Q: What does r²SCAN+rVV10 give for CsNaOsCl6 in C2?
A: The Os–Cl nearest-neighbor distance is 2.33 Å, the Na–Cl nearest-neighbor distance is 2.73 Å and the Cs–Cl nearest-neighbor distance is 3.40 Å.

Q: What does r²SCAN+rVV10 give for C₄H₈N₂O₅ in Pnma, no. 62?
A: The H–O nearest-neighbor distance is 0.97 Å, the H–N nearest-neighbor distance is 1.04 Å, the C–H nearest-neighbor distance is 1.09 Å and the C–O nearest-neighbor distance is 1.22 Å.

Q: What does r2SCAN give for Sc₂GaGe in P2₁/m, no. 11?
A: The Ga–Ge nearest-neighbor distance is 2.55 Å, the Sc–Ga nearest-neighbor distance is 2.80 Å and the Sc–Ge nearest-neighbor distance is 2.81 Å.

Task: estimate the r2SCAN result for Ti4CN3 in Pm-3m.
Answer: Ti–C nearest-neighbor distance 2.13 Å and Ti–N nearest-neighbor distance 2.13 Å

Task: estimate the r2SCAN result for PtGeAs in Pbca, no. 61.
Answer: Ge–As nearest-neighbor distance 2.46 Å and Pt–Ge nearest-neighbor distance 2.46 Å

Task: estimate the r²SCAN+rVV10 result for CsAgAl₂Br₈ in P3̄, no. 147.
Answer: Al–Br nearest-neighbor distance 2.31 Å, Ag–Br nearest-neighbor distance 2.86 Å and Cs–Br nearest-neighbor distance 3.88 Å

Q: What does r2SCAN give for NaPaN2 in R-3m?
A: The Pa–N nearest-neighbor distance is 2.31 Å and the Na–N nearest-neighbor distance is 2.72 Å.

Q: What does r2SCAN give for PtAuSn₄ in P4/mmm, no. 123?
A: The Pt–Sn nearest-neighbor distance is 2.83 Å and the Au–Sn nearest-neighbor distance is 2.89 Å.

Q: What does r²SCAN+rVV10 give for Cs2RbH3 in I4/mmm?
A: The Rb–H nearest-neighbor distance is 2.97 Å and the Cs–H nearest-neighbor distance is 3.10 Å.

Q: What does r2SCAN give for Nd₅Zr₃Ni₁₆As₁₂ in P6̄2m, no. 189?
A: The Ni–As nearest-neighbor distance is 2.30 Å, the Zr–As nearest-neighbor distance is 2.65 Å and the Nd–As nearest-neighbor distance is 3.00 Å.

Q: What does r2SCAN give for Sc₆P₂O in P2₁/c, no. 14?
A: The Sc–O nearest-neighbor distance is 2.23 Å and the Sc–P nearest-neighbor distance is 2.62 Å.

Task: estimate the r2SCAN result for CuGe₃As₄ in Pmn2₁, no. 31.
Answer: Cu–As nearest-neighbor distance 2.36 Å and Ge–As nearest-neighbor distance 2.46 Å